Calculated properties

PET-OMat-S (machine-learned potential) gives a neutral Au-on-Sn antisite (site 3 of 3) in Ni2Au3CuSn6 (P-3m1) (36-atom cell, from the pure elements) a formation energy of 0.60 eV.